First-principles data

Calculations on the gas-phase reaction RhHF2 → RhF + HF with transition-state theory on ωB97M(2)//PBE0-D3(BJ) (remark: not checked against measurements) yield a log10[k∞(200 °C)/s⁻¹] of 4.2, a log10[k∞(300 °C)/s⁻¹] of 5.9 and a log10[k∞(400 °C)/s⁻¹] of 7.0.
With PBEsol + non-self-consistent spin-orbit coupling on rescaled r2SCAN geometries, we obtain for a free-standing 3.11 nm thick (111) film of Ir [Fm-3m] (14 atomic layers, with 7.8 H atoms/nm² adsorbed in an ordered layer on the top face, 300 K, current along [1-21]) (remark: not checked against measurements) a width-normalised ballistic conductance for a chemical potential shift of -0.2 eV of 56.0 G₀/nm, a width-normalised ballistic conductance for a chemical potential shift of -0.1 eV of 57.0 G₀/nm, a width-normalised ballistic conductance for a chemical potential shift of +0.1 eV of 56.2 G₀/nm and a width-normalised ballistic conductance for a chemical potential shift of +0.2 eV of 55.4 G₀/nm.